{"compound": "OH-terminated α-cristobalite SiO2(101) with 4.9 single Si-OH groups per nm²", "system": "band of the skeletal bend at C bonded to three C and Hf (3 modes per cell) at the reacting site after the step O-H* + Hf(MeCp)2Me(OMe) → O-Hf(MeCp)2(OMe)* + CH4, in-plane cell area of 1.6 nm²", "method": "rev-vdW-DF2", "remark": "such values missed their lab check in r2SCAN+rVV10; the product may have lower forms", "mean harmonic wavenumber weighted by IR intensity [cm-1]": 611}
{"compound": "polar orthorhombic hafnium oxide", "space_group": "Pca21", "system": "C substitutional on O (C_O), charge +2, at a 4-fold site of O, C1 symmetry, local vibrational mode: the highest of 2, mainly a stretch of O-C", "method": "r²SCAN", "remark": "its lab check passed, but had no case like this", "mode frequency (harmonic) [cm-1]": 865, "harmonic frequency with ¹³C substituted for ¹²C at the defect C atom [cm-1]": 846, "¹⁸O-labelled mode wavenumber in the harmonic approximation (label replacing one ¹⁶O at 1.48 Å from the C of the defect) [cm-1]": 850}